[r2SCAN ΔSCF on HSE06 geometries] (100)-oriented orthorhombic Hf0.5Zr0.5O2 on amorphous SiO2, Zr atom (bonded to 6 O at 1.99 to 2.61 Å and 1 Cl at 3.13 Å; bonded to the added Cl; 1.5 Å into the orthorhombic Hf0.5Zr0.5O2 from the interface) at an O vacancy with added Cl (charge +3; 0.5 Å into the amorphous SiO2 from the interface) in a stack (remark: atoms' shifts narrowly missed their lab check; one small model of the interface; the alloy is an ordered stand-in): core-level Zr 3d binding-energy shift (relative to the same atom without the defect) = 0.67 eV
[HSE06 ΔSCF on r2SCAN geometries] baddeleyite (ZrO2), complex formed by a Ti atom occupying a Zr lattice site and a N atom occupying an O lattice site, charge -1, on the O site with 4 Zr at 2.15 to 2.27 Å, atom: Zr with 6 O at 2.06 to 2.28 Å and 1 N at 2.17 Å, 2.2 Å from the defect (remark: such values missed their lab check, which had only other elements): core-level Zr 3d binding-energy shift (relative to the perfect crystal) = -0.65 eV